Calculated properties

* Fe2Pd6Au(010) slab (No. 69), 11.4-Å-thick slab: DFT (PBEsol) DOS within ~0.2 eV of E_F 0.817 states/eV per atom, spin polarization near E_F -55.89 %, largest on-site spin moment 3.208 μ_B
* NiHfAs2(001) slab (No. 62), 13.0-Å-thick slab: optB88-vdW DOS within ~0.2 eV of E_F 0.598 states/eV per atom
* Ni3Si4(010) slab (No. 12), 3.6-Å-thick slab: MS1 DOS within ~0.2 eV of E_F 0.382 states/eV per atom
* NiAgAl2(110) slab (No. 123), 8.2-Å-thick slab: DFT (PBEsol) (remark: doubtful) DOS within ~0.2 eV of E_F 0.450 states/eV per atom
* BaAg4As2 (P42/mnm), (001) surface, 10.7 Å film: r2SCAN meta-GGA DOS within ~0.2 eV of E_F 0.192 states/eV per atom
* Hf3AuCu2Zn3(10-10) slab (No. 189), 12.0-Å-thick slab: r2SCAN meta-GGA DOS within ~0.2 eV of E_F 0.767 states/eV per atom
* SrIrNiSb2 (No. 129): BLYP DOS within ~0.2 eV of E_F 0.522 states/eV per atom
* Ti3Nb2C2N3 (No. 139): HSE06 hybrid DFT DOS within ~0.2 eV of E_F 0.322 states/eV per atom
* Ti2CrZn(110) slab (No. 123), 6.5-Å-thick slab: HSE06 hybrid DFT DOS within ~0.2 eV of E_F 0.868 states/eV per atom
* Mg5AgSn4(110) slab (No. 123), 7.0-Å-thick slab: DFT (PBEsol) (remark: doubtful) DOS within ~0.2 eV of E_F 0.486 states/eV per atom
* CoPt2Ni4, (100)-oriented film, roughly 8 angstroms thick, using the ordered phase's crystallographic axes: r2SCAN meta-GGA DOS within ~0.2 eV of E_F 0.891 states/eV per atom, spin polarization near E_F -66.61 %, largest on-site spin moment 2.119 μ_B
* Hf6ZnSn2(10-10) slab (No. 189), 19.8-Å-thick slab: r2SCAN+SOC DOS within ~0.2 eV of E_F 0.854 states/eV per atom